First-principles data

r2SCAN+SOC run on hexagonal ZnCuHf in P-6m2, hexagonal, (11-20)-oriented surface, 8.6 Å thick finished: surface energy = 1.96 J/m2
mBJ run on monoclinic Zn8Hg2S2Te5Se3 in C2, monoclinic finished: onset of strong absorption (10 per μm) = 2.371 eV, reflectance at 589 nm = 24.56 %, refractive index at 589 nm = 2.942, extinction coefficient at 589 nm = 0.243, refractive index at 193 nm = 2.088, extinction coefficient at 193 nm = 2.071